First-principles data

Crystal & Space group & System & Functional & Remark & Result \\
\hline
triclinic In$_2$SiS$_3$ & #2 & free-standing 2D crystal, 3-layer-thick film & HSE & doubtful: the k-points may have missed a band edge, or a crossing of bands & electron affinity 2.72 eV \\
monoclinic CaAuInGa & #12 & (100) surface, 10.4 Å thick film & r²SCAN & - & mean distance to the nearest neighbour 2.789 Å; distance between the film's outermost nuclei 8.627 Å; shortest distance between two atoms 2.638 Å \\
V4AuAlC2 & P-6m2 & (11-20) surface, 4.3 Å film & r²SCAN & - & surface energy 2.57 J/m² \\
monoclinic ordered In$_{0.5}$Al$_{0.5}$P$_{0.625}$Sb$_{0.375}$ & #6 & - & MS2 & - & computed widest gap near the Fermi level 0.508 eV; computed gap between filled and empty levels 0.508 eV \\
Hf3Co8Cu & R3m & neutral Co vacancy (site 2 of 4), 36-atom cell, from the pure elements & MACE-MPA-0 (machine-learned potential) & - & formation energy 1.94 eV \\
trigonal LaAgSeSO$_8$ & #156 & - & GGA-PBEsol & doubtful: the cell and its end members may not have kept one structure & energy of mixing from LaAgS2O8 and LaAgSe2O8 in the P-3m1 structure 7.872 meV/atom \\
rhombohedral Ba$_4$IrO$_6$ & #167 & K-for-Ba substitution (K$_{\mathrm{Ba}}$) (8-fold site), 1 out of 16 & r2SCAN+rVV10 & - & net spin moment of the cell 5 μB; largest spin moment on one atom 0.699 μB \\
rhombohedral In$_3$Ga$_4$As$_7$ & #146 & neutral vacant In site (Va$_{\mathrm{In}}$), 28-atom simulation cell, with respect to the elemental phases & GGA-PBEsol & - & formation energy 3.21 eV \\
orthorhombic Ti$_2$Zn$_5$Si & #55 & (100) surface, 13.7 Å thick film & HSE & - & density of states within about 0.2 eV of the Fermi level 0.389 states/eV per atom \\
monoclinic MgV$_2$O$_6$ & #12 & Se-for-vanadium substitution (Se$_{\mathrm{V}}$), 1 out of 6 & DFT-LDA & - & net spin moment of the cell 1 μB; largest spin moment on one atom 0.256 μB \\
Pd5AuCu8 & Amm2 & - & DFT-LDA & doubtful: it includes the strain energy of another functional's geometry & formation energy -0.04 eV per atom \\
CdHgZn6Se8 & P-42m & neutral Cd interstitial, 32-atom cell & GGA-PBEsol & - & computed gap between filled and empty levels 0.000 eV \\
tetragonal BaMn$_2$PAs & #107 & - & DFT-LDA & doubtful: the cells may be in different spin or electronic states, so their differences needn't come from the stated change & density of states within about 0.4 eV of the Fermi level 0.771 states/eV per atom \\
tetragonal La$_4$AgPdNi$_6$As$_8$ & #121 & - & PBEsol+DMFT & - & computed band gap 0.00 eV \\
monoclinic Ag$_2$HgGeSTe$_3$ & #8 & - & GGA-PBEsol & - & volume 28.7 Å³ per atom \\
Ni2VPO7 & Cm & neutral V-on-Ni antisite, 33-atom cell & HSE & - & mean outward shift of the defect site's first shell of neighbours -0.096 Å; largest shift of a host atom 0.833 Å \\
hexagonal Pt$_2$Zn$_3$Sn$_2$ & #194 & Mg-for-Sn substitution (Mg$_{\mathrm{Sn}}$), 1 out of 12 & r²SCAN & - & substitution energy -0.47 eV \\
orthorhombic Zn$_2$TaN$_3$ & #36 & (100) surface, 4.9 Å thick film & HISS & - & electron affinity 2.72 eV \\
tetragonal Co$_4$Cu & #87 & - & r²SCAN & - & formation energy 0.07 eV per atom \\
Zr2PS2 & R-3m & N substituting for S, 1 in 14 & HSE06+D3(BJ) & - & substitution energy 1.09 eV \\
trigonal Zr$_3$NbGa$_2$C$_2$ & #156 & (11-20) surface, 8.1 Å thick film & HLE17 & - & work function 3.33 eV \\
orthorhombic BaCaGe & #62 & (100) surface, 8.5 Å thick film & HSE & - & computed band gap 0.00 eV \\
trigonal Sc$_3$Zn$_2$Ga & #164 & neutral Zn-on-Ga antisite (Zn$_{\mathrm{Ga}}$), 36-atom supercell & HSE & - & density of states within about 0.4 eV of the Fermi level 0.503 states/eV per atom \\
Ti6W3Co2Ni & Cmmm & - & r²SCAN & doubtful: the cells may be in different spin or electronic states, so their differences needn't come from the stated change & density of states within about 0.4 eV of the Fermi level 0.855 states/eV per atom; shear modulus (Hill average) 62.49 GPa; Young's modulus (Hill average) 168.9 GPa \\